Calculations on orthorhombic Nd2Al3Ge4 (Cmce, no. 64) with r2SCAN meta-GGA yield a modulus of elasticity in shear of 43.1 GPa, a Young's modulus of 109 GPa, a Poisson ratio (ν) of 0.27, a density of 6.04 g/cc, an inverse volume compressibility of 77.6 GPa and a universal anisotropy of 0.36. With r2SCAN meta-GGA, we obtain for Sr2Rh4Ge3Sb (P-4m2) a modulus of elasticity in shear of 41.9 GPa, a Young's modulus of 112 GPa, a Poisson ratio (ν) of 0.34, a density of 7.88 g/cc, an inverse volume compressibility of 113 GPa and a universal anisotropy of 0.14. With r2SCAN meta-GGA, we obtain for Zr5GaBi3 (P63/mcm) a modulus of elasticity in shear of 63.9 GPa, a Young's modulus of 160 GPa, a Poisson ratio (ν) of 0.25, a density of 9.55 g/cc, an inverse volume compressibility of 109 GPa and a universal anisotropy of 0.08. With r2SCAN meta-GGA, we obtain for monoclinic Sc2Ta3C4 (C2/m, no. 12) a modulus of elasticity in shear of 150 GPa, a Young's modulus of 364 GPa, a Poisson ratio (ν) of 0.22, a density of 9.83 g/cc, an inverse volume compressibility of 213 GPa and a universal anisotropy of 0.12. Calculations on orthorhombic Sr2NiPdAs4 (Amm2, no. 38) with r2SCAN meta-GGA yield a modulus of elasticity in shear of 32.5 GPa, a Young's modulus of 85.5 GPa, a Poisson ratio (ν) of 0.32, a density of 6.30 g/cc, an inverse volume compressibility of 76.7 GPa and a universal anisotropy of 0.31. Calculations on monoclinic CaAuScSe3 (P2_1/m, no. 11) with r2SCAN meta-GGA yield a modulus of elasticity in shear of 23.7 GPa, a Young's modulus of 62.3 GPa, a Poisson ratio (ν) of 0.31, a density of 6.30 g/cc, an inverse volume compressibility of 54.9 GPa and a universal anisotropy of 1.5. Calculations on hexagonal MgNi2Sn (P6_3/mmc, no. 194) with r2SCAN meta-GGA yield a modulus of elasticity in shear of 61.3 GPa, a Young's modulus of 158 GPa, a Poisson ratio (ν) of 0.29, a density of 7.28 g/cc, an inverse volume compressibility of 122 GPa and a universal anisotropy of 0.41. Calculations on tetragonal CaCo2GeSi (I4mm, no. 107) with r2SCAN meta-GGA yield a modulus of elasticity in shear of 80.9 GPa, a Young's modulus of 196 GPa, a Poisson ratio (ν) of 0.21, a density of 5.61 g/cc, an inverse volume compressibility of 110 GPa and a universal anisotropy of 0.22. With r2SCAN meta-GGA, we obtain for wollastonite-1A (CaSiO3) a modulus of elasticity in shear of 50.8 GPa, a Young's modulus of 131 GPa, a Poisson ratio (ν) of 0.29, a density of 2.91 g/cc, an inverse volume compressibility of 102 GPa and a universal anisotropy of 0.66. Experiment gives CaSiO3 (P-1) a density of 2.85 g/cm³ (wollastonite, given as specific gravity). Experiment gives CaSiO3 (perovskite, Pm-3m) a bulk modulus of 246 GPa (298 K, extrapolated to zero pressure (unquenchable phase), K0' fixed at 4, XRD compression). Calculations on orthorhombic SrAg2InGe (Imm2, no. 44) with r2SCAN meta-GGA yield a modulus of elasticity in shear of 25.3 GPa, a Young's modulus of 66.6 GPa, a Poisson ratio (ν) of 0.31, a density of 6.97 g/cc, an inverse volume compressibility of 59.4 GPa and a universal anisotropy of 0.42. With r2SCAN meta-GGA, we obtain for tetragonal CeIrAl4Si2 (P4/mmm, no. 123) a modulus of elasticity in shear of 62.4 GPa, a Young's modulus of 157 GPa, a Poisson ratio (ν) of 0.26, a density of 5.73 g/cc, an inverse volume compressibility of 108 GPa and a universal anisotropy of 0.32. With r2SCAN meta-GGA, we obtain for Sr2PdZnN (P21/m) a modulus of elasticity in shear of 17.8 GPa, a Young's modulus of 47.9 GPa, a Poisson ratio (ν) of 0.34, a density of 5.33 g/cc, an inverse volume compressibility of 49.9 GPa and a universal anisotropy of 0.60. Calculations on tetragonal Pd6GaSn (P4/mmm, no. 123) with r2SCAN meta-GGA yield a modulus of elasticity in shear of 45.3 GPa, a Young's modulus of 125 GPa, a Poisson ratio (ν) of 0.38, a density of 11.2 g/cc, an inverse volume compressibility of 171 GPa and a universal anisotropy of 1.7. Calculations on Ba2Ti13O22 (P21) with r²SCAN+U yield a modulus of elasticity in shear of 81.4 GPa, a Young's modulus of 208 GPa, a Poisson ratio (ν) of 0.28, a density of 4.85 g/cc, an inverse volume compressibility of 154 GPa and a universal anisotropy of 0.06. Calculations on FeCo3 (I4/mmm) with r2SCAN meta-GGA yield a modulus of elasticity in shear of 64.0 GPa, a Young's modulus of 174 GPa, a Poisson ratio (ν) of 0.36, a density of 8.74 g/cc, an inverse volume compressibility of 203 GPa and a universal anisotropy of 5.7. Calculations on cubic perovskite BaPbO3 with r2SCAN meta-GGA yield a modulus of elasticity in shear of 71.5 GPa, a Young's modulus of 179 GPa, a Poisson ratio (ν) of 0.25, a density of 8.24 g/cc, an inverse volume compressibility of 121 GPa and a universal anisotropy of 0.11. In experiments on it, the density is 8.3 g/cm³ (perovskite). Calculations on CuAl2-type Ta2Ni (I4/mcm) with r2SCAN meta-GGA yield a modulus of elasticity in shear of 98.2 GPa, a Young's modulus of 258 GPa, a Poisson ratio (ν) of 0.31, a density of 15.1 g/cc, an inverse volume compressibility of 232 GPa and a universal anisotropy of 0.18. Calculations on rhombohedral AlB (R3m, no. 160) with r2SCAN meta-GGA yield a modulus of elasticity in shear of 82.3 GPa, a Young's modulus of 206 GPa, a Poisson ratio (ν) of 0.25, a density of 2.83 g/cc, an inverse volume compressibility of 136 GPa and a universal anisotropy of 3.0. Calculations on hexagonal La3IrGa3Sn2 (P-62m, no. 189) with r2SCAN meta-GGA yield a modulus of elasticity in shear of 35.1 GPa, a Young's modulus of 88.7 GPa, a Poisson ratio (ν) of 0.26, a density of 7.85 g/cc, an inverse volume compressibility of 61.2 GPa and a universal anisotropy of 1.2. With r²SCAN+U+rVV10, we obtain for hexagonal Rb3Mo2Br9 (P6_3/mmc, no. 194) a modulus of elasticity in shear of 4.5 GPa, a Young's modulus of 12.4 GPa, a Poisson ratio (ν) of 0.37, a density of 4.34 g/cc, an inverse volume compressibility of 16.3 GPa and a universal anisotropy of 12. With r2SCAN meta-GGA, we obtain for orthorhombic MgZr2N3 (Pnma, no. 62) a modulus of elasticity in shear of 168 GPa, a Young's modulus of 404 GPa, a Poisson ratio (ν) of 0.21, a density of 5.95 g/cc, an inverse volume compressibility of 230 GPa and a universal anisotropy of 0.00. Calculations on LaCoRuGe2 (I-4m2) with r2SCAN meta-GGA yield a modulus of elasticity in shear of 70.8 GPa, a Young's modulus of 178 GPa, a Poisson ratio (ν) of 0.25, a density of 8.21 g/cc, an inverse volume compressibility of 118 GPa and a universal anisotropy of 0.32. With r2SCAN meta-GGA, we obtain for cubic MgHg (Pm-3m, no. 221) a modulus of elasticity in shear of 12.7 GPa, a Young's modulus of 35.4 GPa, a Poisson ratio (ν) of 0.40, a density of 9.09 g/cc, an inverse volume compressibility of 56.3 GPa and a universal anisotropy of 5.4. With r²SCAN+U, we obtain for orthorhombic VPO4 (Pnma, no. 62) a modulus of elasticity in shear of 68.5 GPa, a Young's modulus of 172 GPa, a Poisson ratio (ν) of 0.26, a density of 3.67 g/cc, an inverse volume compressibility of 115 GPa and a universal anisotropy of 0.26. With r2SCAN meta-GGA, we obtain for tetragonal IrAl5 (I4/mcm, no. 140) a modulus of elasticity in shear of 56.8 GPa, a Young's modulus of 147 GPa, a Poisson ratio (ν) of 0.29, a density of 5.45 g/cc, an inverse volume compressibility of 116 GPa and a universal anisotropy of 0.95. With r2SCAN meta-GGA, we obtain for rhombohedral GaMo4Se8 a modulus of elasticity in shear of 49.2 GPa, a Young's modulus of 123 GPa, a Poisson ratio (ν) of 0.25, a density of 6.69 g/cc, an inverse volume compressibility of 83.4 GPa and a universal anisotropy of 0.11. Calculations on rhombohedral CuHfNS (R-3m, no. 166) with r2SCAN meta-GGA yield a modulus of elasticity in shear of 61.4 GPa, a Young's modulus of 162 GPa, a Poisson ratio (ν) of 0.32, a density of 8.54 g/cc, an inverse volume compressibility of 152 GPa and a universal anisotropy of 0.37. With r2SCAN meta-GGA, we obtain for orthorhombic SmFeC2 (Amm2, no. 38) a modulus of elasticity in shear of 92.7 GPa, a Young's modulus of 230 GPa, a Poisson ratio (ν) of 0.24, a density of 7.30 g/cc, an inverse volume compressibility of 143 GPa and a universal anisotropy of 0.32. With r²SCAN+U, we obtain for rhombohedral CaMn(BO3)2 (R-3, no. 148) a modulus of elasticity in shear of 70.0 GPa, a Young's modulus of 179 GPa, a Poisson ratio (ν) of 0.28, a density of 3.51 g/cc, an inverse volume compressibility of 128 GPa and a universal anisotropy of 1.8. Calculations on DyNbO4 (C2/c) with r2SCAN meta-GGA yield a modulus of elasticity in shear of 64.6 GPa, a Young's modulus of 170 GPa, a Poisson ratio (ν) of 0.32, a density of 7.21 g/cc, an inverse volume compressibility of 153 GPa and a universal anisotropy of 0.79. Calculations on orthorhombic BiSc2WO8 (Cmmm, no. 65) with r2SCAN meta-GGA yield a modulus of elasticity in shear of 81.9 GPa, a Young's modulus of 213 GPa, a Poisson ratio (ν) of 0.30, a density of 6.75 g/cc, an inverse volume compressibility of 173 GPa and a universal anisotropy of 1.5. Calculations on Sr2NiSi2 (C2/m) with r2SCAN meta-GGA yield a modulus of elasticity in shear of 20.2 GPa, a Young's modulus of 52.9 GPa, a Poisson ratio (ν) of 0.31, a density of 4.13 g/cc, an inverse volume compressibility of 44.6 GPa and a universal anisotropy of 2.6.